pristine monoclinic HfO2(-111), surface O atom (bonded to Hf, and to Hf of the adsorbate; 0.6 Å above the adsorbate-free surface's top heavy atom) beside the adsorbed product of the step Hf(NMe2)3* → Hf(NMe2)2* + NMe2* (earlier: Hf(NMe2)4 dissociates at its bond to NMe2), areal coverage of 0.76 per square nanometer by PBEsol ΔSCF on r2SCAN+rVV10 geometries (remark: its lab check passed, but had no case like this; the product may have lower forms) → core-level O 1s binding energy (from the vacuum level of the adsorbate-free surface, calibrated to one measured line) 535.04 eV, core-level O 1s binding-energy shift (relative to the substrate's own line) -0.61 eV
hydroxylated α-cristobalite SiO2(101) (single silanols, 4.9 OH/nm²), O atom (in C13H17O4Zr; bonded to C and Zr; accepting 2 H bonds from O) of the adsorbed product of the step O-Zr(MeCp)2(OMe)* + O3 → O-Zr(MeCp)(OMe)(MeCpO3)* (earlier: Zr(MeCp)2Me(OMe) binds at O-H and loses Me as CH4), areal coverage of 0.61 per square nanometer by PBEsol ΔSCF on r2SCAN+rVV10 geometries (remark: its lab check passed, but had no case like this; the product may have lower forms) → core-level O 1s binding energy (from the vacuum level of the adsorbate-free surface, calibrated to one measured line) 537.89 eV, core-level O 1s binding-energy shift (relative to the substrate's own line) -0.05 eV